{"formula": "AlCaGe", "sg": "P63mc, no. 186", "xc": "DFT (PBEsol)", "heat of formation [eV per atom]": -0.45}
{"formula": "PbSn2Br6", "sg": "C2/m", "xc": "HSE06 hybrid DFT", "calculated minimum vertical gap between the valence and conduction bands [eV]": 3.17}